DFT results

Q: What does rSCAN give for Al4AsCu2PSe4 (C222)?
A: The electron effective mass m* is 0.26 m₀.